Simulation summary

orthorhombic InGaPSb (#17) / DFT-PBEsol / formation energy: -0.1 eV/atom
tetragonal perovskite BaTiO3 / DFT (LDA) / mean electronic relative permittivity: 6.066 / long-wavelength refractive index (mean over directions): 2.463 / birefringence (extraordinary less ordinary index): -0.185 [experiment: electronic permittivity 5.8 (square of refractive index), refractive index 2.4 (average), size of the birefringence 0.064 (single crystal, at 600 nm)]
tetragonal LaOF (#129) / r²SCAN+D3(BJ) / mean electronic relative permittivity: 3.391 / long-wavelength refractive index (mean over directions): 1.841 / birefringence (extraordinary less ordinary index): -0.109
B4P2AsSb (Amm2) / DFT (LDA) / electron effective mass: 0.32 m_e
monoclinic Na4PdPtSe4 (#8) / SevenNet-0 (machine-learned potential) / volume: 23 Å³/atom
orthorhombic ZnSiN2 / DFT-r2SCAN / lowest optical phonon at the zone centre (negative if imaginary): 145.2 cm⁻¹ / mean electronic relative permittivity: 4.793 / long-wavelength refractive index (mean over directions): 2.189 [experiment: ZnSiN2 (Pna21): refractive index 2.18 (film, at 676.4 nm, in the basal plane, TM guided mode, assumed to be n_y)]
trigonal Al2NP (#156) / vdW-DF2 / bulk modulus: 94 GPa
orthorhombic PbGe2 (#44) / DFT-PBEsol / bulk modulus: 48 GPa
SrAu2Al3 (P6/mmm) / AM05 / formation energy: -0.5 eV/atom
tetragonal Mg2Sc2Pd (#139) / DFT-PBEsol / volume: 21 Å³/atom
trigonal Mo6BGe2 (#162) / DFT (LDA) / density of states within about 0.4 eV of the Fermi level: 0.754 states/eV per atom / highest zone-centre vibration of the computed cell: 722.5 cm⁻¹
trigonal Ga3BN2P2 (#156) / DFT-r2SCAN / density of states within about 0.2 eV of the Fermi level: 0.046 states/eV per atom
tetragonal V3AuCu (#107) / MS-B86bl / formation energy: -0.1 eV/atom
tetragonal NbRh2Al3 (#123) / DFT-r2SCAN / density of states within about 0.4 eV of the Fermi level: 0.354 states/eV per atom
monoclinic Ga2Te3 (#12) / HSE06+D3(BJ) / theoretical band gap: 0.7 eV [experiment: Ga2Te3 (defect zincblende, F-43m): band gap 1.35 eV]
trigonal VSnS2Se2 (#164) / DFT-HSE06 (remark: doubtful) / theoretical band gap: 0.4 eV